PBEsol ΔSCF on r2SCAN+rVV10 geometries gives an N atom (in C7H14HfN3; bonded to H, N and Hf; accepting an H bond from O, donating an H bond to O) of the adsorbed product of the step O-Hf(C5H5)(NMe2)2* + N2H4 → O-Hf(C5H5)(NMe2)(NHNH2)* + HNMe2 (earlier: HfCp(NMe2)3 binds at O-H and loses NMe2 as HNMe2) on α-cristobalite SiO2(101) with 4.9 Q³ silanols/nm² (surface coverage 0.61 nm⁻²) (remark: its lab check passed, but had no case like this; the product may have lower forms) a core-level N 1s binding energy (from the vacuum level of the adsorbate-free surface, calibrated to one measured line) of 404.66 eV.

optB88-vdW//rev-vdW-DF2 gives Ir(MeCp)(cod) adsorbed on Ir(111) precovered with 3.7 NH per nm² (1.61 nm² cell, cod: 1,5-cyclooctadiene) (remark: the same calculation in rev-vdW-DF2 missed its lab check on clean surfaces; the layer has a lower arrangement that the search missed; the search may have missed a lower arrangement of the layer) an adsorption energy (negative if bound) of -1.27 eV.

r2SCAN with HSE06 band edges predicts that substitutional Ca on the Y site in rhombohedral yttrium oxyfluoride (space group R-3m, rhombohedral) (remark: a further charge may be stable; this method missed its lab check) has a highest stable charge of 2 e and a lowest stable charge of -1 e.

rev-vdW-DF2 with HSE06 band edges predicts that Na on Ge's site in Ge4SeS3 (space group P-1) (an ordered alloy, on the 2i site with 3 S neighbours at a mean 2.44 Å, with the pure elements as reservoirs) (remark: not checked against measurements) has a formation energy with Fermi level in mid gap of -1.37 eV and a most stable charge with Fermi level in mid gap of -1 e.

r2SCAN ΔSCF on r2SCAN+rVV10 geometries predicts that an N atom (in C12H29N3Ta; bonded to C and Ta) of the adsorbed product of the step O-H* + Ta(NtBu)(NEt2)3 → O-Ta(NtBu)(NEt2)2* + HNEt2 on OH-terminated amorphous InGaZnO4 (6.9 OH nm⁻²) (surface coverage 0.86 nm⁻²) (remark: not checked against measurements; one small patch, and a learned potential made the glass; the surface is metastable, as it has a lower form; the product may have lower forms) has a core-level N 1s binding-energy shift (relative to N bonded to C and Ta in gaseous Ta(NtBu)(NEt2)3) of -0.51 eV, an initial-state part of the N 1s shift (relative to N bonded to C and Ta in gaseous Ta(NtBu)(NEt2)3) of 0.26 eV and a final-state (screening) part of the N 1s shift (relative to N bonded to C and Ta in gaseous Ta(NtBu)(NEt2)3) of -0.77 eV.

PBEsol on rescaled r2SCAN geometries predicts that the Cu_Ru + O_i defect complex in ruthenium (Ru) (space group P6_3/mmc, hexagonal) (supercell size: 96 sites) (remark: not checked against measurements; the interaction reaches far, so further shells and periodic images may matter) has a binding energy (of the most stable configuration found, positive if they attract) of 0.537 eV.

optB86b-vdW on r2SCAN geometries predicts that Re diffusion by exchange with a vacancy in niobium carbide (NbC) (space group Fm-3m, cubic) (substituting for Nb, as a complex with a vacant Nb site) (remark: the same calculation in r2SCAN missed its lab check) has an activation energy of diffusion at a fixed vacancy concentration of 4.30 eV.

HSE06 gives substitutional Au on the Al site in corundum (alumina) (charge +1, spin 1/2, about C1 symmetry, nucleus: Al with 6 O at 1.82 to 2.02 Å, 2.86 Å from the atom with the most spin) (remark: the isotropic part lacks core polarization) a principal ²⁷Al hyperfine value (smallest in size) of -5.61 MHz, a principal ²⁷Al hyperfine value (middle in size) of -6.68 MHz and a principal ²⁷Al hyperfine value (largest in size) of -7.26 MHz.

B3LYP-D4/C-PCM with no outer waters predicts that aqueous [WF3(OH)3]²⁻ (octahedral, triplet) has a highest harmonic wavenumber of 3761 cm-1.

PBE0-D3(BJ) on r2SCAN+rVV10 geometries gives the reaction Se-Se + CH3OH → Se-OCH3 + H-Se of one molecule with one Se-Se bond in amorphous GeSe2 (at one 2.36 Å bond picked for a low transition state, with the attacked Se bonded to 1 Ge and 1 Se, and the leaving Se to 1 Se and 1 Ge at an angle of 101° to the bond) (remark: barely checked against measurements; a learned potential made the glass; probably about 0.2 eV too low, to judge by coupled cluster on molecules; a higher saddle may lie on the way) a transition-state energy (relative to the free gas and the empty glass) of 1.44 eV and an activation barrier (from the molecule's lowest state beside the bond) of 1.76 eV.

RPBE//rev-vdW-DF2 gives the reaction SiH2I2* → SiH2I* + I* on Si-terminated NbSi2(10-12) precovered with 6.5 Br per nm² (1.53 nm² cell) (remark: not checked against measurements; the surface itself rearranges; the layer rearranges into a higher form than its reference, and a lower one may exist) a reaction energy (each species adsorbed separately) of 1.21 eV.

HSE06 gives F_O in amorphous In-Ga-Zn-O (In:Ga:Zn = 5:1:3) (O site originally coordinated by Ga (1.88 Å) and three In (2.16, 2.18 and 2.23 Å)) (remark: a learned potential made the glass; not checked against measurements; one site in one model) a Fermi level, counted upwards from the conduction band minimum, at which the ion takes two electrons and parts into a neutral O vacancy and a distant ion (charge +1) of 1.05 eV.

r2SCAN on r2SCAN+rVV10 geometries gives a surface Y atom (bonded to 5 O, and to S of the adsorbate; 0.9 Å below the adsorbate-free surface's top heavy atom; one of 3 alike) beside reacted EtSH (split into C2H5S (on Y) and H (on O)) on bixbyite Y2O3 exposing an adsorbate-free (111) plane (surface coverage 0.52 nm⁻²) (remark: other products may be lower) a Bader charge of Y (ground state) of 2.19 e, a Bader charge of Y (with the core hole, counting its charge) of 2.48 e and a range of the initial-state Y 3d5/2 shifts over the like atoms (highest less lowest) of 0.24 eV.

RPBE on r2SCAN geometries predicts that substitutional K on the Ti site in titanium monosilicide (TiSi) (space group Pnma, orthorhombic) (remark: not checked against measurements) has a solution energy (against bulk K and bulk Ti) of 6.01 eV.

rev-vdW-DF2 gives the Rh(CO) adsorbate on the RhAl(110) slab with mixed Al–Rh termination and a pre-existing adlayer of 5.9 Al(CH3) units per nm² (surface cell area 1.01 nm²) (remark: this method missed its lab check on clean surfaces) a formation energy (against Rh(s), CH4(g), H2O(g) and H2(g)) of -0.25 eV and a change in adsorption energy from the clean surface (positive if weaker) of -1.98 eV.

PBEsol on HSE06 geometries predicts that substitutional Ag on the Si site in 4H-silicon carbide (space group P6_3mc, hexagonal) (4H polytype, charge 0, spin 3/2, on the hexagonal site of Si, about C3v symmetry, nucleus: Si with 4 C at 1.84 to 1.89 Å, 3.11 Å from the atom with the most spin, mean of 6 alike) has a net spin on the atom (in its Voronoi cell) of 0.019 electrons.

r2SCAN with half a core hole predicts that an O atom (neighbours Zn at 1.90 Å (which has 4 O), Zn at 1.90 Å (4 O), Zn at 1.91 Å (4 O)) in amorphous Ga-Zn oxide (Ga:Zn = 1:2) (defect-free, quenched sample 3, 1 eV broadening, energy scale calibrated to ZnO's measured peak) (remark: not checked against measurements; a learned potential made the glass) has a peak cross-section of the O K-edge absorption (1st of 3 peaks) of 1.09 Mb, a peak cross-section of the O K-edge absorption (2nd of 3 peaks) of 0.77 Mb and a peak cross-section of the O K-edge absorption (3rd of 3 peaks) of 0.63 Mb.

rev-vdW-DF2 gives an ordered monolayer of C6H6O (R-OH → RO* + H*, R = phenyl, H* on a surface anion) on clean β-Ga2O3 (010) surface (4.37 molecules/nm², 3 per cell) (remark: this kind of calculation missed its lab check) a monolayer thickness (from the uncoated surface's top atom to the molecules', not counting H) of 5.0 Å.

rev-vdW-DF2//r2SCAN+rVV10 predicts that the reaction NH2(surface) + HBr(g) → Br(surface) + NH3(g) on partially Br-exchanged GaN(10-10) (2.0 NH2 per nm² replaced by Br), originally with one NH2 on each top Ga and one H on each top N (0.99 nm² surface cell) (remark: not checked against measurements) has a mean reaction energy (from zero up to this coverage) of -1.13 eV and a mean reaction energy (from 1.0 per nm² up to this coverage) of -1.12 eV.

HSE06 predicts that substitutional Au on the Ga site in gallium phosphide (GaP) (most stable configuration of each charge state) (remark: not checked against measurements) has a relaxation volume (charge -2, Fermi level at the valence band top) of 3.4 Å³, a relaxation volume (charge -2, Fermi level at the conduction band bottom) of 9.8 Å³, a slope of the formation energy with tensile biaxial strain in the (001) plane (charge -2, Fermi level at the valence band top) of -21 meV/% and a slope of the formation energy with tensile strain under uniaxial stress along [110] (charge -2, Fermi level at the valence band top) of -10 meV/%.

r2SCAN+rVV10 gives a Ta atom (in a molecule with no bond to the surface; bonded to 5 N) of intact adsorbed Ta(NMe2)5 on Si(100)-(2×1) with two H atoms per dimer, one at each end (surface coverage 0.85 nm⁻²) a shortest bond length Ta-N of 1.98 Å, a longest bond length Ta-N of 2.04 Å and a height above the adsorbate-free surface's top heavy atom of 4.6 Å.

r2SCAN predicts that an O atom (neighbours Zn at 1.86 Å (which has 3 O), Zn at 1.95 Å (4 O), Zn at 2.14 Å (4 O), In at 2.17 Å (5 O); 2.46 Å from the defect) at an O vacancy (charge +2; the missing O was bonded to 1 In and 3 Zn; nearest metals Zn at 2.0 Å, Zn at 2.2 Å, Zn at 2.5 Å, In at 2.6 Å and In at 3.3 Å) in amorphous In-Zn oxide (In:Zn = 1:5) (remark: not checked against measurements; a learned potential made the glass; without the cell's charged background, about 0.2 eV higher per unit of positive charge; with the core hole its sign may differ) has an initial-state O 1s binding-energy shift (relative to its element's mean in the defect-free film) of 0.46 eV and an initial-state O 1s binding-energy shift (relative to the same atom without the defect) of 0.85 eV.

r2SCAN+rVV10 predicts that lone Pt adatom on a suspended 1H-MoS2 sheet, one layer thick, strained 2% in biaxial tension, with two nearest S vacancies on opposite surfaces (adsorption site, 79-atom periodic sheet) has a highest filled level relative to the vacuum (on the atom's side) of -5.83 eV and a lowest empty level relative to the vacuum (on the atom's side) of -4.84 eV.

rev-vdW-DF2//r2SCAN+rVV10 gives the reaction BH3 → BH2* + H* (dissociative adsorption) on pristine Rh(111) surface (0.99 nm² surface cell) (remark: r2SCAN+rVV10 missed its lab check on barriers; a higher saddle may lie on the way; a lower path may exist; its electronic state is in doubt; other bonds change too; r2SCAN+rVV10's magnetism here may be an artefact; the saddle covers only a later part of the step; the saddle covers only part of the step) a reverse barrier of 0.20 eV.

PBEsol ΔSCF on r2SCAN geometries predicts that the Zn-Ge pair (Zn_Al–Ge_Al) in aluminum nitride (AlN) (charge 0, atom: Ge with 4 N at 1.83 to 1.89 Å, part of the defect) (remark: such values missed their lab check) has a core-level Ge 2p binding-energy shift (relative to Ge on Al's site at charge +1) of -0.61 eV.

LAK with a full core hole on r2SCAN geometries predicts that an O atom (neighbours In at 2.07 Å (which has 5 O), In at 2.08 Å (5 O), In at 2.11 Å (6 O)) in amorphous In-Ga-O with In:Ga = 2:1 (undefected host, quenched structure no. 6, broadening width 1 eV, energies corrected to reproduce the experimental peak in ZnO) (remark: such values missed their lab check; a learned potential made the glass) has an onset of the O K-edge absorption (where the cross-section reaches 0.25 Mb) of 531.31 eV, a centroid of the O K-edge absorption (over 528 to 548 eV) of 538.47 eV, a peak energy of the O K-edge absorption (1st of 5 peaks) of 533.0 eV, a peak energy of the O K-edge absorption (2nd of 5 peaks) of 534.9 eV, a peak energy of the O K-edge absorption (3rd of 5 peaks) of 538.3 eV and a peak energy of the O K-edge absorption (4th of 5 peaks) of 544.4 eV.

r2SCAN with semicore states gives an In atom (bonded to 5 O at 2.08 to 2.18 Å) in a-In–Ga–Zn–O with cation ratio In:Ga:Zn = 3:2:1 (melt-quench model no. 6, without defects) (remark: such values missed their lab check, which had only other elements; a learned potential made the glass) a quadrupole coupling C_Q of ¹¹⁵In of -109 MHz.

harmonic transition-state theory on RPBE//rev-vdW-DF2 predicts that cleavage of SiH3Cl* into SiH2Cl* + H* on a CoSi2(111) slab terminated by Si and pre-covered by 1.8 PF3 per nm² (surface cell area 1.12 nm²) (remark: any barrier to entering the layer is left out; the saddle is mainly another motion than the bond's breaking; DFT didn't follow the whole path) has a log10 of the reaction probability per collision from the gas (300 °C, if the layer doesn't block it) of -9.2.

LAK on r2SCAN geometries gives an O atom (bonded to 1 In and 3 Ga; 3.38 Å from the defect) at an O vacancy (charge +2; the missing O was bonded to 2 In and 2 Ga; nearest metals In at 2.0 Å, Ga at 2.3 Å, Ga at 2.4 Å, In at 2.5 Å and In at 3.5 Å) in amorphous In-Ga-O with In:Ga = 1:2 (remark: such values missed their lab check; a learned potential made the glass) a quadrupole coupling C_Q of ¹⁷O of 1.48 MHz.

HSE06 predicts that the Zr-Ti pair (Zr_Hf–Ti_Hf) in polar orthorhombic hafnium oxide (space group Pca2_1, orthorhombic) (charge +1, spin 1/2, about C1 symmetry, nucleus: O with 1 Ti at 1.88 Å, 1 Hf at 2.22 Å and 1 Zr at 2.51 Å, 2.3 Å from the atom with the most spin) (remark: a lower, rearranged state exists; the electron may be partly the host's own) has a principal ¹⁷O hyperfine value (smallest in size) of 10.8 MHz, a principal ¹⁷O hyperfine value (middle in size) of 12.0 MHz, a principal ¹⁷O hyperfine value (largest in size) of -150 MHz and a core-polarization part of the isotropic ¹⁷O hyperfine coupling of 47.4 MHz.

rev-vdW-DF2 on r2SCAN+rVV10 geometries predicts that the reaction Si-CH3 + CH3OH → Si-OCH3 + CH4 of one molecule with one Si-CH3 bond in organosilicate glass (SiCOH) with CH3/Si = 1 (Si22C22O33H66 model) (one bond chosen for a low TS, 1.84 Å long, coordination 3 O + 1 C at the attacked Si and 3 H + 1 Si at the leaving C, angles to the bond at that C 111°, 111°, 112°) (remark: not checked against measurements; the glass is a bond-switching model) has an energy of the molecule beside the bond before it reacts (relative to the free gas and the empty glass) of -0.54 eV.

r2SCAN with HSE06 band edges predicts that interstitial W in HZO (HfZrO4) (space group P-1, triclinic) (ordered phase of the alloy) (remark: a lower state may be missing; spin-orbit coupling matters here, and is left out; less sure for a partly filled d or f shell; the host's gap may be too narrow) has a transition level above valence band (0/-2) of 4.80 eV and a transition level below conduction band (0/-2) of 0.58 eV.